1. LiNi3O4 (Pm-3m), double counting: following, bands: r2scan, kelvin: 600: r2SCAN+DMFT at 600 K resistivity's change with a tenth of the assumed scattering rate 6 %, paramagnet's electronic thermal conductivity at 600 K by DMFT 3.8 W/(m K)
2. LiNi4O5 (C2/m), double counting: fixed, bands: r2scan, kelvin: 600: r2SCAN+DMFT at 600 K with a fixed double counting resistivity's change with a tenth of the assumed scattering rate 5 %, paramagnet's electronic thermal conductivity at 600 K by DMFT 3.0 W/(m K)
3. Fe2MnSi (Fm-3m), double counting: fixed, bands: r2scan, kelvin: 600: r2SCAN+DMFT at 600 K with a fixed double counting resistivity's change with a tenth of the assumed scattering rate 10 %, paramagnet's power factor at 600 K by DMFT 4.2 μW/(cm K²), paramagnet's electronic thermal conductivity at 600 K by DMFT 5.1 W/(m K)
4. TiFe3 (Fm-3m), double counting: fixed, bands: r2scan, kelvin: 600: r2SCAN+DMFT at 600 K with a fixed double counting resistivity's change with a tenth of the assumed scattering rate 20 %, paramagnet's power factor at 600 K by DMFT 0.0 μW/(cm K²), paramagnet's electronic thermal conductivity at 600 K by DMFT 13.7 W/(m K)